Compound	Space group	System	Theory	Remark	Result
Ca4(CN2)N2	Pnma	interstitial H, in the growth that favours it most	r2SCAN with HSE06 band edges	-	E_f(q = +1, EF = E_VBM) -1.01 eV; E_f(q = -1, EF = E_VBM) 2.71 eV
diamond-cubic Ge	Fd-3m	interstitial Ge, in the growth that favours it most	r2SCAN with HSE06 band edges	-	E_f(q = +2, EF = E_VBM) 3.34 eV; E_f(q = +1, EF = E_VBM) 3.87 eV; E_f(q = 0, EF = E_VBM) 3.84 eV; E_f(q = -1, EF = E_VBM) 4.72 eV; E_f(q = -2, EF = E_VBM) 6.21 eV
InGa2Te3	C2/m, monoclinic	V_Ga center, site 4i at 0.24 0 0.29, in the growth that favours it most	r2SCAN+rVV10 with HSE06 band edges	further charges may be stable	E_f(q = +1, EF = E_VBM) 1.82 eV; E_f(q = 0, EF = E_VBM) 1.39 eV; E_f(q = -1, EF = E_VBM) 1.44 eV; E_f(q = -2, EF = E_VBM) 2.87 eV; E_f(q = -3, EF = E_VBM) 4.31 eV
Tb3CuSnS7	P6_3, hexagonal	V_Cu center, in the growth that favours it most	r2SCAN with HSE06 band edges	-	E_f(q = +1, EF = E_VBM) 0.91 eV; E_f(q = -1, EF = E_VBM) 1.74 eV
ordered Ga0.75Al0.25P	I-42m, tetragonal	V_Ga center, site 4d at 0 0.5 0.25, in the growth that favours it most	r2SCAN with HSE06 band edges	-	E_f(q = -3, EF = E_VBM) 7.03 eV
Cu3SbS4	Pmn21	Mg on Cu's site, site 4b at 0.25 0.33 0.5, in the growth that favours it most	r2SCAN with HSE06 band edges	further charges may be stable	E_f(q = +1, EF = E_VBM) 0.38 eV
K2LiInAs2	Cmce, orthorhombic	Sn_In center, in the growth that favours it most	r2SCAN+rVV10 with HSE06 band edges	-	E_f(q = +1, EF = E_VBM) -0.55 eV; E_f(q = 0, EF = E_VBM) 0.77 eV; E_f(q = -1, EF = E_VBM) 2.33 eV
TlPt2Se3	P-3m1, trigonal	O_Se center, in the growth that favours it most	r2SCAN with HSE06 band edges	-	E_f(q = +2, EF = E_VBM) 1.43 eV; E_f(q = +1, EF = E_VBM) 1.09 eV; E_f(q = 0, EF = E_VBM) 0.83 eV; E_f(q = -1, EF = E_VBM) 1.74 eV; E_f(q = -2, EF = E_VBM) 2.68 eV